Calculated properties

Task: estimate the DFT-LDA result for Pb2SnTiO6 in P21/c (remark: doubtful).
Answer: conduction-band effective mass 0.65 m0

Q: What does DFT (PBEsol) give for Zr3SiO8 in P-43m ([110] axis strained uniaxially by +1.2%)?
A: The conduction-band effective mass is 2.71 m0.